{"formula": "Cu2CdPbSTe3", "sg": "Cm, No. 8", "xc": "GGA-PBEsol", "remark": "without LO-TO splitting", "highest optical phonon frequency at Γ [1/cm]": 287}
{"formula": "LiIr2", "sg": "Fd-3m", "xc": "HSE", "K_0 [GPa]": 188}